ZnGeO3 [C2/c], +1.2% uniaxial strain along [001]; DFT (PBE); energy relative to the unstrained cell 0.322 meV/atom; uniaxial stress, positive in tension 0.903 GPa